Simulation summary

r2SCAN meta-GGA run on cubic CoBaRbH₆ (space group F4̄3m) finished: principal EFG component Vzz at the Rb site = 0.00 ×10²¹ V/m², principal EFG component Vzz at the Ba site = 0.00 ×10²¹ V/m², principal EFG component Vzz at the Co site = 0.00 ×10²¹ V/m², principal EFG component Vzz at the H site = 0.98 ×10²¹ V/m², (Vxx − Vyy)/Vzz at the H site = 0.08, H quadrupolar coupling constant CQ (absolute value) = 0.068 MHz
r2SCAN meta-GGA run on triclinic GaNpU (space group P1̄) finished: principal EFG component Vzz at the Ga site = 2.39 ×10²¹ V/m², (Vxx − Vyy)/Vzz at the Ga site = 0.23, Ga quadrupolar coupling constant CQ (absolute value) = 9.87 MHz, position of the highest-frequency peak in the gallium NQR spectrum = 4.98 MHz
r2SCAN+U run on orthorhombic MnMg₁₄SrO₁₆ (space group Pmmm) finished: principal EFG component Vzz at the Sr site = -12.6 ×10²¹ V/m², (Vxx − Vyy)/Vzz at the Sr site = 0.28, Sr quadrupolar coupling constant CQ (absolute value) = 93.0 MHz, position of the highest-frequency peak in the strontium NQR spectrum = 15.4 MHz, principal EFG component Vzz at the Mn site = -8.31 ×10²¹ V/m², (Vxx − Vyy)/Vzz at the Mn site = 0.42
r2SCAN meta-GGA run on tetragonal Be₂Na₆O₅ (space group P4₂/mnm) finished: principal EFG component Vzz at the Be site = 1.25 ×10²¹ V/m², (Vxx − Vyy)/Vzz at the Be site = 0.28, Be quadrupolar coupling constant CQ (absolute value) = 1.59 MHz, position of the highest-frequency peak in the beryllium NQR spectrum = 0.807 MHz
r2SCAN meta-GGA run on tetragonal Ga₃Pd₄Sr₂Ge (space group P4̄m2) finished: principal EFG component Vzz at the Sr site = 0.50 ×10²¹ V/m², (Vxx − Vyy)/Vzz at the Sr site = 0.97, Sr quadrupolar coupling constant CQ (absolute value) = 3.67 MHz, position of the highest-frequency peak in the strontium NQR spectrum = 0.562 MHz, principal EFG component Vzz at the Ge site = -6.09 ×10²¹ V/m², (Vxx − Vyy)/Vzz at the Ge site = 0.00
r2SCAN meta-GGA run on Co5Zn2SiB2 (space group P4/mbm) finished: principal EFG component Vzz at the Zn site = 2.16 ×10²¹ V/m², (Vxx − Vyy)/Vzz at the Zn site = 0.42, Zn quadrupolar coupling constant CQ (absolute value) = 6.38 MHz, position of the highest-frequency peak in the zinc NQR spectrum = 1.85 MHz, principal EFG component Vzz at the Si site = 2.72 ×10²¹ V/m², (Vxx − Vyy)/Vzz at the Si site = 0.00
r2SCAN meta-GGA run on trigonal PaAlPdO₆ (space group P312) finished: principal EFG component Vzz at the O site = 10.5 ×10²¹ V/m², (Vxx − Vyy)/Vzz at the O site = 0.55, O quadrupolar coupling constant CQ (absolute value) = 6.49 MHz, position of the highest-frequency peak in the oxygen NQR spectrum = 1.85 MHz
r2SCAN+rVV10 run on trigonal CeLiCsCl₆ (space group P3̄1c) finished: principal EFG component Vzz at the Cs site = -5.75 ×10²¹ V/m², (Vxx − Vyy)/Vzz at the Cs site = 0.00, Cs quadrupolar coupling constant CQ (absolute value) = 0.477 MHz, position of the highest-frequency peak in the cesium NQR spectrum = 0.102 MHz, principal EFG component Vzz at the Li site = -0.015 ×10²¹ V/m², (Vxx − Vyy)/Vzz at the Li site = 0.00
r2SCAN+rVV10 run on trigonal Sc₂CBr₂ (space group P3̄m1) finished: principal EFG component Vzz at the Br site = 6.62 ×10²¹ V/m², (Vxx − Vyy)/Vzz at the Br site = 0.00, Br quadrupolar coupling constant CQ (absolute value) = 49.4 MHz, position of the highest-frequency peak in the bromine NQR spectrum = 24.7 MHz
r2SCAN+rVV10 run on NaSn2As2 (space group R-3m) finished: principal EFG component Vzz at the As site = -4.33 ×10²¹ V/m², (Vxx − Vyy)/Vzz at the As site = 0.00, As quadrupolar coupling constant CQ (absolute value) = 32.5 MHz, position of the highest-frequency peak in the arsenic NQR spectrum = 16.3 MHz
r2SCAN+U run on La2CoScO6 (space group Fm-3m) finished: principal EFG component Vzz at the La site = 0.00 ×10²¹ V/m², principal EFG component Vzz at the Co site = 0.00 ×10²¹ V/m², principal EFG component Vzz at the Sc site = 0.00 ×10²¹ V/m², principal EFG component Vzz at the O site = 2.98 ×10²¹ V/m², (Vxx − Vyy)/Vzz at the O site = 0.00, O quadrupolar coupling constant CQ (absolute value) = 1.84 MHz
r2SCAN meta-GGA run on orthorhombic Ir₃Lu₂Si₅ (space group Ibam) finished: principal EFG component Vzz at the Lu site = 11.6 ×10²¹ V/m², (Vxx − Vyy)/Vzz at the Lu site = 0.53, Lu quadrupolar coupling constant CQ (absolute value) = 979 MHz, position of the highest-frequency peak in the lutetium NQR spectrum = 204 MHz
r2SCAN meta-GGA run on trigonal BaRuAs₂O₈ (space group P3̄) finished: principal EFG component Vzz at the Ba site = 9.44 ×10²¹ V/m², (Vxx − Vyy)/Vzz at the Ba site = 0.10, Ba quadrupolar coupling constant CQ (absolute value) = 53.9 MHz, position of the highest-frequency peak in the barium NQR spectrum = 27.0 MHz, principal EFG component Vzz at the Ru site = 19.2 ×10²¹ V/m², (Vxx − Vyy)/Vzz at the Ru site = 0.48
r2SCAN meta-GGA run on LiSr2InGe2 (space group Pnma) finished: principal EFG component Vzz at the Li site = -0.01 ×10²¹ V/m², principal EFG component Vzz at the In site = -1.08 ×10²¹ V/m², (Vxx − Vyy)/Vzz at the In site = 0.52, In quadrupolar coupling constant CQ (absolute value) = 20.1 MHz, position of the highest-frequency peak in the indium NQR spectrum = 3.28 MHz
r2SCAN+rVV10 run on tetragonal Ga₂BiSe₄ (space group P4/nnc) finished: principal EFG component Vzz at the Bi site = -83.1 ×10²¹ V/m², (Vxx − Vyy)/Vzz at the Bi site = 0.00, Bi quadrupolar coupling constant CQ (absolute value) = 848 MHz, position of the highest-frequency peak in the bismuth NQR spectrum = 141 MHz, principal EFG component Vzz at the Se site = -12.0 ×10²¹ V/m², (Vxx − Vyy)/Vzz at the Se site = 0.44
r2SCAN meta-GGA run on rhombohedral Ni₈Zr₃Mg (space group R3m) finished: principal EFG component Vzz at the Mg site = 0.04 ×10²¹ V/m², (Vxx − Vyy)/Vzz at the Mg site = 0.00, Mg quadrupolar coupling constant CQ (absolute value) = 0.205 MHz, position of the highest-frequency peak in the magnesium NQR spectrum = 0.062 MHz
r2SCAN+rVV10 run on rhombohedral AgCl₃ (space group R3̄m) finished: principal EFG component Vzz at the Ag site = -0.83 ×10²¹ V/m², (Vxx − Vyy)/Vzz at the Ag site = 0.00
r2SCAN meta-GGA run on Y2Mn2GeSiC (space group Cm) finished: principal EFG component Vzz at the C site = -2.10 ×10²¹ V/m², (Vxx − Vyy)/Vzz at the C site = 0.22
r2SCAN meta-GGA run on rhombohedral AlSrF₆ (space group R3̄m) finished: principal EFG component Vzz at the Sr site = 4.97 ×10²¹ V/m², (Vxx − Vyy)/Vzz at the Sr site = 0.00, Sr quadrupolar coupling constant CQ (absolute value) = 36.7 MHz, position of the highest-frequency peak in the strontium NQR spectrum = 6.11 MHz, principal EFG component Vzz at the Al site = -0.43 ×10²¹ V/m², (Vxx − Vyy)/Vzz at the Al site = 0.00
r2SCAN meta-GGA run on orthorhombic Zr₄PN₂ (space group Cmcm) finished: principal EFG component Vzz at the P site = -3.56 ×10²¹ V/m², (Vxx − Vyy)/Vzz at the P site = 0.81, principal EFG component Vzz at the N site = -1.26 ×10²¹ V/m², (Vxx − Vyy)/Vzz at the N site = 0.88, N quadrupolar coupling constant CQ (absolute value) = 0.621 MHz, position of the highest-frequency peak in the nitrogen NQR spectrum = 0.603 MHz
r2SCAN meta-GGA run on monoclinic Rb₂SiH₂F₄ (space group C2/m) finished: principal EFG component Vzz at the H site = 1.20 ×10²¹ V/m², (Vxx − Vyy)/Vzz at the H site = 0.09, H quadrupolar coupling constant CQ (absolute value) = 0.083 MHz, position of the highest-frequency peak in the hydrogen NQR spectrum = 0.064 MHz, principal EFG component Vzz at the F site = 10.2 ×10²¹ V/m², (Vxx − Vyy)/Vzz at the F site = 0.09
r2SCAN+U run on rhombohedral CaCrTiP₃O₁₂ (space group R3c) finished: principal EFG component Vzz at the Ca site = -5.32 ×10²¹ V/m², (Vxx − Vyy)/Vzz at the Ca site = 0.00, Ca quadrupolar coupling constant CQ (absolute value) = 5.25 MHz, position of the highest-frequency peak in the calcium NQR spectrum = 1.13 MHz, principal EFG component Vzz at the Cr site = 0.48 ×10²¹ V/m², (Vxx − Vyy)/Vzz at the Cr site = 0.00
r2SCAN meta-GGA run on TmAgPb (space group P-62m) finished: principal EFG component Vzz at the Ag site = -0.80 ×10²¹ V/m², (Vxx − Vyy)/Vzz at the Ag site = 0.09
r2SCAN+rVV10 run on monoclinic Ba₅GeBr₅ (space group C2/m) finished: principal EFG component Vzz at the Ge site = 3.45 ×10²¹ V/m², (Vxx − Vyy)/Vzz at the Ge site = 0.69, Ge quadrupolar coupling constant CQ (absolute value) = 16.4 MHz, position of the highest-frequency peak in the germanium NQR spectrum = 2.62 MHz
r2SCAN meta-GGA run on monoclinic ordered Ba₀.₅Sr₀.₅SO₃ (space group C2/c) finished: principal EFG component Vzz at the Ba site = 7.84 ×10²¹ V/m², (Vxx − Vyy)/Vzz at the Ba site = 0.81, Ba quadrupolar coupling constant CQ (absolute value) = 44.8 MHz, position of the highest-frequency peak in the barium NQR spectrum = 24.7 MHz, principal EFG component Vzz at the Sr site = 3.30 ×10²¹ V/m², (Vxx − Vyy)/Vzz at the Sr site = 0.04
r2SCAN+U+rVV10 run on triclinic VAuTlCl₆ (space group P1) finished: principal EFG component Vzz at the Tl site = 10.8 ×10²¹ V/m², (Vxx − Vyy)/Vzz at the Tl site = 0.60, principal EFG component Vzz at the V site = 3.73 ×10²¹ V/m², (Vxx − Vyy)/Vzz at the V site = 0.27, V quadrupolar coupling constant CQ (absolute value) = 4.69 MHz, position of the highest-frequency peak in the vanadium NQR spectrum = 0.997 MHz
r2SCAN+rVV10 run on orthorhombic NaBr₃ (space group Pnma) finished: principal EFG component Vzz at the Na site = 0.84 ×10²¹ V/m², (Vxx − Vyy)/Vzz at the Na site = 0.36, Na quadrupolar coupling constant CQ (absolute value) = 2.11 MHz, position of the highest-frequency peak in the sodium NQR spectrum = 1.08 MHz
r2SCAN meta-GGA run on Cu2GaBS4 (space group I-4) finished: principal EFG component Vzz at the Ga site = -1.55 ×10²¹ V/m², (Vxx − Vyy)/Vzz at the Ga site = 0.00, Ga quadrupolar coupling constant CQ (absolute value) = 6.41 MHz, position of the highest-frequency peak in the gallium NQR spectrum = 3.20 MHz, principal EFG component Vzz at the B site = 0.00 ×10²¹ V/m², principal EFG component Vzz at the S site = 9.39 ×10²¹ V/m²
r2SCAN+rVV10 run on orthorhombic CdH₂SeBr₂ (space group Cmc2₁) finished: principal EFG component Vzz at the Se site = -30.6 ×10²¹ V/m², (Vxx − Vyy)/Vzz at the Se site = 0.77, principal EFG component Vzz at the Br site = -18.1 ×10²¹ V/m², (Vxx − Vyy)/Vzz at the Br site = 0.22, Br quadrupolar coupling constant CQ (absolute value) = 135 MHz, position of the highest-frequency peak in the bromine NQR spectrum = 68.2 MHz
r2SCAN meta-GGA run on triclinic RbCl₂F₇ (space group P1̄) finished: principal EFG component Vzz at the Rb site = 2.42 ×10²¹ V/m², (Vxx − Vyy)/Vzz at the Rb site = 0.26, Rb quadrupolar coupling constant CQ (absolute value) = 7.80 MHz, position of the highest-frequency peak in the rubidium NQR spectrum = 3.94 MHz
r2SCAN meta-GGA run on tetragonal InZn₄Ag₄ (space group I4/mmm) finished: principal EFG component Vzz at the Ag site = -0.43 ×10²¹ V/m², (Vxx − Vyy)/Vzz at the Ag site = 0.56, principal EFG component Vzz at the Zn site = -0.87 ×10²¹ V/m², (Vxx − Vyy)/Vzz at the Zn site = 0.29, Zn quadrupolar coupling constant CQ (absolute value) = 2.57 MHz, position of the highest-frequency peak in the zinc NQR spectrum = 0.760 MHz
r2SCAN meta-GGA run on monoclinic RuBaTl₂F₈ (space group P2/m) finished: principal EFG component Vzz at the Ru site = 15.4 ×10²¹ V/m², (Vxx − Vyy)/Vzz at the Ru site = 0.25, Ru quadrupolar coupling constant CQ (absolute value) = 171 MHz, position of the highest-frequency peak in the ruthenium NQR spectrum = 50.8 MHz